DFT results

| Compound | Symmetry | Case | Functional | Surface energy [J/m2] |
|---|---|---|---|---|
| tetragonal InTe | I4/mcm | (100) surface | RPBE | 0.03 |